Compound, Symmetry, System, Method, Remark, Result
In3N2P, "P3m1, no. 156", "neutral indium vacancy (V_In) (site 6 of 6), supercell of 36 atoms", TM, -, density of states within about 0.4 eV of the Fermi level 0.339 states/eV per atom
Ba3BiO9Ru2, "P-3m1, no. 164", "nitrogen substitutional on oxygen (N_O) (next to 1 Ru), 1/18 substitution", DFT-HSE06, "doubtful: the cells may differ in a second way, such as a distortion that only some of them made, so their differences needn't come from the stated change", density of states within about 0.4 eV of the Fermi level 0.140 states/eV per atom
MoS4Zr, "P-3m1, no. 164", "nitrogen substitutional on sulfur (N_S) (site 4 of 4), 1/32 substitution", rVV10, -, density of states within about 0.4 eV of the Fermi level 0.241 states/eV per atom
Zr3NO, R-3, "neutral Zr vacancy, 30-atom cell", DFT (LDA), -, density of states within about 0.4 eV of the Fermi level 0.506 states/eV per atom
Ga5PtSc3, "P-62m, no. 189", -, DFT-PBEsol, -, density of states within about 0.4 eV of the Fermi level 0.274 states/eV per atom
Cu4LaPd8, "C2/m, no. 12", "neutral palladium vacancy (V_Pd) (14-fold site), supercell of 26 atoms", r2SCAN+SOC, -, density of states within about 0.4 eV of the Fermi level 0.648 states/eV per atom
Cr3Si-type AlMo3, -, "cobalt substitutional on molybdenum (Co_Mo), with 8.33% cobalt", BLYP, -, density of states within about 0.4 eV of the Fermi level 0.620 states/eV per atom
AlMoV6, "Pm-3, no. 200", "indium substitutional on aluminum (In_Al), 1/4 substitution", DFT-HSE06, -, density of states within about 0.4 eV of the Fermi level 0.695 states/eV per atom
Nb2WTiO8, Cmmm, -, r2SCAN+rVV10, -, density of states within about 0.4 eV of the Fermi level 0.364 states/eV per atom
YScZn6, P4/mmm, -, optPBE-vdW, -, density of states within about 0.4 eV of the Fermi level 0.308 states/eV per atom
MoS4Ta, "P1, no. 1", "neutral tantalum vacancy (V_Ta), supercell of 36 atoms", optB88-vdW, -, density of states within about 0.4 eV of the Fermi level 0.504 states/eV per atom
LaNb2Ni9, "C2/m, no. 12", "neutral niobium vacancy (V_Nb), supercell of 36 atoms", BEEF-vdW, -, density of states within about 0.4 eV of the Fermi level 1.128 states/eV per atom
A15 Mo3Sn, "Pm-3n, no. 223", "lead substitutional on tin (Pb_Sn), 1/8 substitution", DFT-r2SCAN, -, density of states within about 0.4 eV of the Fermi level 0.560 states/eV per atom
HfMo3V8, "P3m1, no. 156", -, DFT-PBEsol, -, density of states within about 0.4 eV of the Fermi level 0.828 states/eV per atom
Ga6N5Sb, "Pm, no. 6", "neutral gallium vacancy (V_Ga) (site 4 of 6), supercell of 24 atoms", DFT-r2SCAN, -, density of states within about 0.4 eV of the Fermi level 0.291 states/eV per atom
BCuSe2, "C2/m, no. 12", "arsenic substitutional on selenium (As_Se) (4-fold site), 1/16 substitution", DFT-PBEsol, -, density of states within about 0.4 eV of the Fermi level 0.249 states/eV per atom
LaYAg2O2, Imma, -, DFT-r2SCAN, -, density of states within about 0.4 eV of the Fermi level 0.205 states/eV per atom; energy of mixing from LaAgO and YAgO in the P4/nmm structure 5.669 meV/atom
LaCu4P3, P4/mmm, "As substituting for P (4-fold site), 1 in 12", DFT-PBEsol, -, density of states within about 0.4 eV of the Fermi level 0.331 states/eV per atom
InPd8Sn2, "Immm, no. 71", "neutral palladium vacancy (V_Pd) (next to 1 In, 7 Pd and 3 Sn), supercell of 33 atoms", DFT-r2SCAN, -, density of states within about 0.4 eV of the Fermi level 0.332 states/eV per atom
Au2In2Pd3, "R-3m, no. 166", "cobalt substitutional on gold (Co_Au), 1/8 substitution", DFT-PBEsol, -, density of states within about 0.4 eV of the Fermi level 0.464 states/eV per atom; spin polarisation near the Fermi level -23.04 %; net spin moment of the cell 1.636 μB; largest spin moment on one atom 1.639 μB
Hf2Sb3Zr3, "P6_3/mcm, no. 193", "neutral hydrogen interstitial (H_i), supercell of 32 atoms", DFT-r2SCAN, -, density of states within about 0.4 eV of the Fermi level 0.698 states/eV per atom
Hf4CoAg, P4/mmm, -, PBEsol+SOC, -, "density of states within about 0.4 eV of the Fermi level 0.729 states/eV per atom; largest spin moment on one atom 0.651 μB; largest orbital moment on one atom, in size 0.045 μB"
body-centered cubic vanadium, -, -, optB88-vdW, -, density of states within about 0.4 eV of the Fermi level 1.661 states/eV per atom
Co6HfZn5, "Cmmm, no. 65", -, v2-sregTM, -, density of states within about 0.4 eV of the Fermi level 1.004 states/eV per atom
IrV3Zr2, "R-3m, no. 166", -, MGGAC, "doubtful: the average over energy may be far from the value at the Fermi level itself, and can even change the other way", density of states within about 0.4 eV of the Fermi level 0.717 states/eV per atom
Ir3Ru, "Pm-3m, no. 221", "neutral boron interstitial (B_i), supercell of 32 atoms", DFT-r2SCAN, -, density of states within about 0.4 eV of the Fermi level 0.853 states/eV per atom
Sr2Rh4CuSb3, C222, "Pt substituting for Rh (site 1 of 3), 1 in 12", DFT-PBEsol, -, density of states within about 0.4 eV of the Fermi level 0.629 states/eV per atom
AlRh7, "Fm-3m, no. 225", "copper substitutional on rhodium (Cu_Rh) (next to 2 Al and 10 Rh), 1/28 substitution", DFT-r2SCAN, -, density of states within about 0.4 eV of the Fermi level 0.944 states/eV per atom
Cu2MgSi2Sr, "P-3m1, no. 164", "silver substitutional on magnesium (Ag_Mg), 1/4 substitution", DFT-PBEsol, -, density of states within about 0.4 eV of the Fermi level 0.400 states/eV per atom
AuCaPd, "C2/m, no. 12", "cadmium substitutional on gold (Cd_Au), 1/12 substitution", r2SCAN+SOC, -, density of states within about 0.4 eV of the Fermi level 0.346 states/eV per atom
Fe2Co3Pd3, P-4m2, "Ru substituting for Co (next to 2 Co, 4 Fe and 6 Pd), 1 in 12", DFT-PBEsol, -, density of states within about 0.4 eV of the Fermi level 0.914 states/eV per atom; spin polarisation near the Fermi level -41.42 %; net spin moment of the cell 45.89 μB; largest spin moment on one atom 3.059 μB
Lu4Rh7Ge6, Im-3m, "neutral Rh vacancy (6-fold site), 34-atom cell", DFT-HSE06, -, density of states within about 0.4 eV of the Fermi level 0.393 states/eV per atom